Computed values

Calculations on YAgO2 (space group P63/mmc) (temperature: 300) with r²SCAN yield a κL,c(300 K) from DFT (r2SCAN) + phonon BTE of 25.25 W/(m K) and a lattice heat conductivity over linear thermal expansivity (λ_lat/α) at 300 K with the r2SCAN functional of 4.96 MW/m.
With PBEsol, we obtain for hexagonal Ca1 Tc2 Zn3 (space group P6/mmm) a ρ_calc of 7.25 g cm⁻³, an energy above the convex hull of competing phases of 275 meV/atom and a density of states at the Fermi energy of 0.98 per eV per atom.
Calculations on Ho3AsSeS (space group P63mc) with r²SCAN+rVV10 yield an average volume per atom of 22.4 Å3/atom.
With r²SCAN+rVV10 with independent particles and HSE06's gap, at 589 nm, we obtain for Al3NbO6 (space group P63/mmc) a birefringence Δn at 589 nm for a photon energy below the direct gap of 0.787 and a refractive index n at 589 nm (below the direct band gap) of 2.46.